DFT results

Crystal, Case, Method, Remark, Result
As_Ru in Ru(10-10) (site depth 0.7 Å), off-site relaxation of As, r2SCAN+rVV10 on rescaled rev-vdW-DF2 geometries, the same calculation in rev-vdW-DF2 missed its lab check on pure metals, formation energy of substitutional As at the Ru site relative to AsH3(g) − 3/2 H2(g) and Ru(s) -2.12 eV; segregation energy ΔE_seg referenced to a like site 4.6 Å beneath the surface (negative values favour this site) -2.37 eV
"P-doped silica glass (PSG, atomic P/Si = 1/8, Si32P4O74 supercell)", "one CO molecule, transition state at the bottleneck of one cell, in a ring of 9 Si, 1 P and 10 O atoms, centered 2.22 Å from the nearest atom of the unperturbed glass, shortest contact C–O 2.46 Å", r2SCAN+rVV10, the glass is a bond-switching model, "ω_harm of the guest (highest mode, fixed host) 2150 cm⁻¹; harmonic vibrational frequency of the guest's 2nd highest mode with the glass atoms frozen 320 cm⁻¹; rigid-host harmonic frequency ω of guest mode 3 (in descending order of frequency) 270 cm⁻¹; 4th highest harmonic normal-mode frequency of the gas species with the glass network fixed 200 cm⁻¹; 5th highest harmonic normal-mode frequency of the gas species with the glass network fixed 140 cm⁻¹"
OH-terminated α-Al2O3(0001) with 15.3 bridging OH nm⁻², "band of the bend of OH bonded to two Al (the 3rd highest in wavenumber of 3 such; one mode per cell) at the reacting site before the step O-H* + SiMe3(NMe2) → O-SiMe3* + HNMe2, 1.4 nm² per periodic cell", rev-vdW-DF2, "such values missed their lab check in r2SCAN+rVV10; less sure, as it couples to atoms that were held", ω_harm 747 cm⁻¹
a-InZnO (In:Zn = 2:1), "In atom (bonded to 6 O at 2.15 to 2.34 Å), pristine, quenched model 2", LAK on r2SCAN geometries, "such values missed their lab check, which had only other elements; a learned potential made the glass", ¹¹⁵In quadrupole coupling C_Q (eQV_zz/h) -135 MHz
the aqueous half-reaction [Ru(OH)(H2O)5]²⁺ + e⁻ ⇌ [Ru(OH)(H2O)5]⁺, -, PBE0-D3(BJ)/SMD//B3LYP-D4 with no outer waters and a literature proton hydration energy, the same calculation in ωB97M-V/SMD missed its lab check; the method's mean absolute error on like measurements is 0.38 V, standard electrode potential relative to the standard hydrogen electrode (SHE) -0.18 V
free-standing monolayer 1T-SnSe2, -, dielectric-dependent range-separated hybrid r2SCAN, -, calculated energy band gap 2.36 eV
the reaction cyclo[C(O)CCHCHCHCHCHCH]* + O* → cyclo[C(O)CCCHCHCHCHCH]* + OH* on Cu(111), -, r2SCAN+rVV10//rev-vdW-DF2, the same calculation in rev-vdW-DF2 missed its lab check, reaction barrier referenced to the separately adsorbed reactants 1.41 eV
gas-phase reaction InH3 + NH3 → InH2(NH2) + H2, -, CCSD(T)//PBE0-D3(BJ), not checked against measurements; the barrier from the reactants' complex may be much higher, one-step activation enthalpy at 298 K relative to the separated reactants 75.1 kJ mol⁻¹